compound  space group  system  functional  result  observed
NiVF6  R-3  -  HSE06  theoretical smallest valence-to-conduction band separation at the same k-point 3.36 eV  -
Mg2Ga2Se4S  P-3m1  (0001) surface  r²SCAN+rVV10  ionization energy 5.30 eV  -
Tl3NbSe4  I-43m  -  the Bethe-Salpeter equation (on r²SCAN's bands)  lowest singlet exciton binding energy from the Bethe–Salpeter equation 0.135 eV; oscillator strength of the first bright exciton along its strongest polarization direction 0.5 per nm³; total oscillator strength density of the lowest-lying bright exciton 0.47 per nm³; energy spacing from the lowest singlet exciton (S1) to the first nondark one 0.000 meV; splitting between the lowest singlet and the lowest bright exciton 0.000 meV  -
α-Al2O3  R-3c  temperature: 300  Boltzmann equation in the hybrid HSE06  average κL at 300 K (HSE06, BTE) 35.72 W m-1 K-1; smallest eigenvalue of κ_lat (HSE06, phonon BTE, T = 300 K) 34.53 W m-1 K-1; HSE06 Boltzmann-transport lattice thermal conductivity anisotropy (highest/lowest direction) at 300 K 1.10; mean relative phonon linewidth at 300 K (BTE, HSE06) 0.74 %; ratio of coherences' conductivity κC to total lattice thermal conductivity at 300 K (Boltzmann equation, HSE06) 1.73 %  thermal conductivity 30 W/(m K) (sapphire (α), 300 K)
InAl3N4  Cm  -  PBEsol, with HSE06's band energies  share of electron resistivity from LA and TA phonon scattering (nearest 5%) 30 %; momentum relaxation time τm of electrons 120 fs; best-axis electron mobility from a full-matrix-element calculation 840 cm2/V·s; magnitude of the Seebeck coefficient at an electron concentration of 10¹⁸ cm⁻³ in that model 290 μV K⁻¹; conduction-band density-of-states mass from the HSE06 band structure 0.27 m_0; product of the electron mobility and the 3/2 power of the relative DOS effective mass 110 cm2/V·s  -
Na2Nb4O11  R3c  -  r²SCANh  high-frequency relative permittivity 5.01; wavenumber of the lowest optical phonon at the Γ point 56 cm^-1; highest optical phonon frequency for q → 0 including the nonanalytic term 900 cm^-1  -
Na3Ti8O16  Pm  -  r2SCAN  theoretical band gap Eg 0.00 eV  -
ScPtIn  P-62m  -  r2SCAN  heat of formation -1.03 eV atom⁻¹  -
Be2GeSiAs4  I-4  -  r2SCAN  ε_elec from r2SCAN 10.39  -
NaCa3RuO6  R-3c  gap: HSE06, wavelength: 193, thickness: 500  r²SCAN with independent particles and HSE06's gap  variation of the optical absorption onset with polarisation 0.08 eV; abs. coeff. (193 nm) 28.53 per μm; theoretical maximum solar cell efficiency for a film 500 nm thick 5.7 %; high-frequency dielectric constant ε∞ in the independent-particle approximation 4.61; νd 7.7  -
Y4BiS2  Cmcm  -  r2SCAN  elastic shear modulus 40 GPa; elastic modulus (E) 102 GPa  -
NaY(SeO3)2  Pna21  -  r²SCAN+rVV10  heat of formation -1.95 eV atom⁻¹  -
pyrochlore Y2Ti2O7  Fd-3m  -  PBE0  total magnetic moment per atom 0.00 μB/atom  -
full-Heusler Cu2MnSn  -  (110) slab  r2SCAN  electron work function 4.49 eV  -
Na2Sn2Bi  Cmmm  -  r²SCAN+rVV10  heat of formation -0.24 eV atom⁻¹  -
La3AlS6  Cmc21  -  HSE06+D3  heat of formation -2.21 eV atom⁻¹  -